- orthorhombic ordered Ta0.5Nb0.5AsO5 (Pmc2_1): DFT-PBE theoretical energy band gap 2.7 eV
- hexagonal hafnium monosilicide (P6_3/mmc), (10-10) surface plane, 9.7 Å thick film: DFT-PBE surface formation energy 1.4 J m⁻²